DFT results

| compound | system | theory | remark | result |
|---|---|---|---|---|
| clean Ru(0001) | reaction MoCp2H2 → MoH(C5H5)2* + H* (MoCp2H2 = bis(cyclopentadienyl)dihydridomolybdenum), slab cell with a surface area of 1.01 nm² | optB88-vdW//r2SCAN+rVV10 | not checked against measurements; a structure isn't fully relaxed | reaction energy before product desorption, relative to the separated reactants -2.19 eV |
| elementary step CH3C(O)CC(CH)O* + O* → CH2C(O)CC(CH)O* + OH* on Mo(110) | - | r2SCAN+rVV10//rev-vdW-DF2 | not checked against measurements | reaction energy E_rxn, non-interacting separate adsorbates 1.10 eV |